1. Mo (Im-3m, no. 229), ordered alloy with Cr substituting for 1 of 16 Mo atoms, Mo15Cr (Pm-3m), neutral cell, [100] uniaxial tension with lateral and shear stresses relaxed: r2SCAN (remark: run without spin, though a magnetic state lies lower at the highest stress) volume change at 1% tensile strain 0.5 %, volume change at 2.5% tensile strain 1.3 %, volume change at 5% tensile strain 2.6 %, volume change at 7.5% tensile strain 3.7 %, volume change at 10% tensile strain 4.7 %, volume change at 11.2% tensile strain 5.0 %
2. Ru (Fm-3m, no. 225), relaxed [100] tensile loading at a fixed hydrostatic pressure of 4 GPa, with the pressurized crystal as the stress and strain reference: r2SCAN (remark: past the first instability in r2SCAN) volume change at 22.5% tensile strain 10.5 %, volume change at 25% tensile strain 11.6 %, volume change at 27.5% tensile strain 12.8 %, volume change at 30% tensile strain 14.0 %, volume change at 32.5% tensile strain 15.1 %
3. ZrN (Fm-3m, no. 225), [111] tensile test under a steady hydrostatic tensile preload of 2 GPa, otherwise free to deform, stress and strain zeroed after preloading: r2SCAN volume change at 15% tensile strain 7.9 %, volume change at 17.5% tensile strain 9.7 %
4. HfC (Fm-3m, no. 225), under uniaxial tension along [110], all other stress components relaxed: r2SCAN volume change at 15% tensile strain 9.7 %
5. GaAs (F-43m), ordered alloy with Si on 1 of 8 As sites, neutral Ga8As7Si cell of symmetry F-43m, in shear on (111) along [11-2], other stresses relaxed: r2SCAN volumetric strain at a shear strain of 42% -4.5 %
6. NiAl (Pm-3m, no. 221), (112)[11-1] shear loading, all other σ_ij = 0: r2SCAN volumetric strain at a shear strain of 1.4% 0.0 %, volumetric strain at a shear strain of 3.5% 0.1 %, volumetric strain at a shear strain of 7% 0.2 %, volumetric strain at a shear strain of 10.5% 0.5 %
7. In (I4/mmm), body-centred tetragonal structure, in shear on (011) along [100], other stresses relaxed: r2SCAN (remark: in r2SCAN the structure is unstable, or nearly so, even before it's strained; past the peak, where the crystal may have given way) volumetric strain at a shear strain of 7.9% 0.5 %
8. SiC (P63mc), wurtzite structure, in tension along [0001], other stresses relaxed: r2SCAN volume change at 15% tensile strain 14.2 %, volume change at 16.2% tensile strain 15.5 %, volume change at 17.5% tensile strain 16.9 %
9. CoAl (Pm-3m, no. 221), under uniaxial tension along [221], all other stress components relaxed: r2SCAN (remark: run without spin, though a magnetic state lies lower at the highest stress) volume change at 15% tensile strain 9.4 %
10. TiN (Fm-3m, no. 225), ordered alloy with V substituting for 1 of 8 Ti atoms, neutral Ti7VN8 cell of symmetry Fm-3m, in tension along [100], other stresses relaxed: r2SCAN volume change at 15% tensile strain 10.2 %, volume change at 17.5% tensile strain 11.9 %, volume change at 20% tensile strain 13.6 %
11. BN (P63mc, no. 186), WZ, [0001] tension, other σ_ij = 0: r2SCAN volume change at 12.5% tensile strain 10.6 %
12. AlP (F-43m), in tension along [100], other stresses relaxed: r2SCAN volume change at 1% tensile strain 0.3 %, volume change at 2.5% tensile strain 0.9 %, volume change at 5% tensile strain 1.8 %, volume change at 7.5% tensile strain 2.9 %, volume change at 10% tensile strain 4.0 %, volume change at 12.5% tensile strain 5.2 %
13. Co (P63/mmc, no. 194), under uniaxial tension along [10-10], all other stress components relaxed: PBEsol volume change at 1% tensile strain 0.4 %, volume change at 2.5% tensile strain 1.1 %, volume change at 5% tensile strain 2.3 %, volume change at 7.5% tensile strain 3.6 %, volume change at 10% tensile strain 4.9 %
14. NbN (Fm-3m, no. 225), under uniaxial tension along [211], all other stress components relaxed: r2SCAN (remark: in r2SCAN the structure is unstable, or nearly so, even before it's strained) volume change at 15% tensile strain 3.4 %, volume change at 17.5% tensile strain 4.4 %, volume change at 20% tensile strain 5.5 %, volume change at 22.5% tensile strain 6.8 %, volume change at 25% tensile strain 8.1 %, volume change at 26.2% tensile strain 8.8 %
15. BaZrO3 (Pm-3m, no. 221), cubic perovskite, uniaxial tension along [111], lateral stresses relaxed: r2SCAN volume change at 1% tensile strain 0.5 %, volume change at 2.5% tensile strain 1.2 %, volume change at 5% tensile strain 2.4 %
16. IrSi (Pnma, no. 62), MnP-type, b < a < c, uniaxial tension along [010], all other stress components relaxed: r2SCAN volume change at 15% tensile strain 4.1 %
17. PtAl2 (Fm-3m, no. 225), fluorite structure, [100] tension superimposed on a constant hydrostatic tension of 2 GPa, other stress components relaxed, stress and strain relative to the hydrostatic state: r2SCAN volume change at 1% tensile strain 0.2 %, volume change at 2.5% tensile strain 0.6 %, volume change at 5% tensile strain 1.1 %, volume change at 7.5% tensile strain 1.6 %
18. Ti2AlN (P63/mmc), MAX-phase structure, in tension along [10-10], other stresses relaxed: r2SCAN volume change at 15% tensile strain 8.9 %, volume change at 17.5% tensile strain 10.3 %, volume change at 20% tensile strain 11.7 %, volume change at 22.5% tensile strain 13.1 %, volume change at 25% tensile strain 14.6 %, volume change at 27.5% tensile strain 15.9 %
19. AlAs (F-43m, no. 216), (001)[100] shear loading, all other σ_ij = 0: r2SCAN volumetric strain at a shear strain of 1.4% 0.0 %, volumetric strain at a shear strain of 3.5% 0.0 %, volumetric strain at a shear strain of 7% 0.0 %, volumetric strain at a shear strain of 10.5% 0.0 %, volumetric strain at a shear strain of 14% 0.0 %, volumetric strain at a shear strain of 17.5% 0.0 %
20. TiAl3 (I4/mmm, no. 139), tI8 D0₂₂, stretched along [001] under uniaxial stress: r2SCAN (remark: past the first instability in r2SCAN) volume change at 22.5% tensile strain 19.0 %, volume change at 25% tensile strain 21.4 %, volume change at 27.5% tensile strain 23.7 %, volume change at 30% tensile strain 26.1 %, volume change at 32.5% tensile strain 28.4 %
21. NbSi2 (P6222, no. 180), C40-type structure, tensile axis [10-10], uniaxial stress state: r2SCAN volume change at 15% tensile strain 10.1 %, volume change at 17.5% tensile strain 11.7 %, volume change at 20% tensile strain 13.7 %
22. VC (Fm-3m), in tension along [100], other stresses relaxed: r2SCAN (remark: past the first instability in r2SCAN) volume change at 5% tensile strain 3.2 %, volume change at 7.5% tensile strain 4.9 %, volume change at 10% tensile strain 6.7 %, volume change at 12.5% tensile strain 8.4 %, volume change at 15% tensile strain 10.2 %, volume change at 17.5% tensile strain 12.0 %